We ran r2SCAN+rVV10 on C7H12N6 (space group P-1, no. 2) and found that its band gap pressure coefficient is -70.5 meV/GPa, its calculated band-gap deformation potential dE_g/d ln V is 1.23 eV, its calculated direct-gap volume deformation potential a_V is 0.97 eV and its modulus of hydrostatic compression is 17.5 GPa.
We ran r2SCAN+U on weberite-type Ag2NiInF7 and found that its band gap pressure coefficient is -32.8 meV/GPa, its calculated band-gap deformation potential dE_g/d ln V is 2.46 eV, its calculated direct-gap volume deformation potential a_V is 2.51 eV, its volume dependence of the magnetic moment, ∂ln m/∂ln V is -0.01 and its modulus of hydrostatic compression is 74.9 GPa.
When C10H10O2 (space group P-1) is calculated with r2SCAN+rVV10, the band gap pressure coefficient is -63.2 meV/GPa, the calculated band-gap deformation potential dE_g/d ln V is 0.84 eV, the calculated direct-gap volume deformation potential a_V is 0.86 eV and the modulus of hydrostatic compression is 13.2 GPa.
When Dy4Te3S4 (space group C2/m) is calculated with r2SCAN+rVV10 (remark: 4f levels left out), the band gap pressure coefficient is -40.0 meV/GPa, the calculated band-gap deformation potential dE_g/d ln V is 2.34 eV, the calculated direct-gap volume deformation potential a_V is 2.11 eV and the modulus of hydrostatic compression is 58.5 GPa.
We ran r2SCAN+rVV10 on C4H7LiO2 (space group P21/c) and found that its band gap pressure coefficient is 25.7 meV/GPa, its calculated band-gap deformation potential dE_g/d ln V is -0.32 eV, its calculated direct-gap volume deformation potential a_V is -0.34 eV and its modulus of hydrostatic compression is 12.5 GPa.
We ran DFT (r2SCAN) on Sr6GaN5 (space group P63/mcm) and found that its band gap pressure coefficient is -23.4 meV/GPa, its calculated band-gap deformation potential dE_g/d ln V is 1.56 eV, its calculated direct-gap volume deformation potential a_V is 1.56 eV and its modulus of hydrostatic compression is 66.7 GPa.
When MnGe(BO3)2 (space group R-3, no. 148) is calculated with r2SCAN+U, the band gap pressure coefficient is 10.2 meV/GPa, the calculated band-gap deformation potential dE_g/d ln V is -1.63 eV, the calculated direct-gap volume deformation potential a_V is -1.63 eV, the volume dependence of the magnetic moment, ∂ln m/∂ln V is 0.03 and the modulus of hydrostatic compression is 159 GPa.
When CuAu-ordered Ga0.5Al0.5N is calculated with DFT (r2SCAN), the band gap pressure coefficient is 37.8 meV/GPa, the calculated band-gap deformation potential dE_g/d ln V is -7.71 eV, the calculated direct-gap volume deformation potential a_V is -7.71 eV and the modulus of hydrostatic compression is 204 GPa. When Ga0.5Al0.5N (alloy, P63mc) is measured, the pressure slope of the gap is 40 meV/GPa.
We ran DFT (r2SCAN) on α-Ag3VO4 and found that its band gap pressure coefficient is -24.4 meV/GPa, its calculated band-gap deformation potential dE_g/d ln V is 1.51 eV, its calculated direct-gap volume deformation potential a_V is 0.58 eV and its modulus of hydrostatic compression is 61.9 GPa.
We ran DFT (r2SCAN) on anatase-type ZrO2 and found that its band gap pressure coefficient is 11.8 meV/GPa, its calculated band-gap deformation potential dE_g/d ln V is -2.17 eV, its calculated direct-gap volume deformation potential a_V is -2.50 eV and its modulus of hydrostatic compression is 184 GPa. In the lab, ZrO2 (phase not stated) shows a bulk modulus of 212 GPa.
We ran DFT (r2SCAN) on yttrium zirconium oxide (Y3ZrO6) (space group R-3, no. 148) and found that its band gap pressure coefficient is -5.0 meV/GPa, its calculated band-gap deformation potential dE_g/d ln V is 0.76 eV, its calculated direct-gap volume deformation potential a_V is -0.19 eV and its modulus of hydrostatic compression is 153 GPa.
When LaYTe3 (space group Cmcm) is calculated with r2SCAN+rVV10, the band gap pressure coefficient is -50.5 meV/GPa, the calculated band-gap deformation potential dE_g/d ln V is 2.65 eV, the calculated direct-gap volume deformation potential a_V is 1.74 eV and the modulus of hydrostatic compression is 52.4 GPa.